amorphous SiO2 surface carrying 4.1 × 10¹⁴ OH/cm², band of the rock of CH2 bonded to C and N (mixed with the rock of CH3 bonded to C; one mode per cell) at the reacting site after the step O-H* + (O)2Hf(NEtMe)2* → (O)3Hf(NEtMe)* + HNEtMe (earlier: Hf(NEtMe)4 binds at O-H and loses NEtMe as HNEtMe, then the grafted group loses NEtMe as HNEtMe to another O-H), cell area 1.5 nm²
functional: r2SCAN+rVV10
remark: such values missed their lab check in r2SCAN+rVV10; one small patch, and a learned potential made the glass; the product may have lower forms
harmonic wavenumber: 794 1/cm
vibrational wavenumber in the harmonic approximation with hydrogen exchanged for deuterium: 590 1/cm

ferroelectric orthorhombic HfO2, complex formed by hydrogen at an interstitial site and a tantalum-for-hafnium substitution, charge -2, C1 symmetry, local vibrational mode: the 3rd highest of 3
functional: DFT (r2SCAN)
harmonic wavenumber: 879 1/cm